{"compound": "AlSc", "space_group": "Pm-3m, #221", "system": "boron interstitial defect, under 1 bar each of B2H6 and H2, if no compound forms", "method": "RPBE on rescaled r2SCAN geometries", "remark": "not checked against measurements", "log10 of the equilibrium concentration of dissolved B in atoms per host atom at 100 °C": -5.9}